crystal & symmetry & case & functional & substitution energy [eV] \\
\hline
CaCuO$_2$ & P4/mmm & Si on the Cu site, 1 in 8 & DFT-HSE06 & -6.14 \\
In$_2$Ni$_6$SbSn & P2 & Pb on the In site (site 2 of 2), 1 in 6 & DFT-PBEsol & 0.38 \\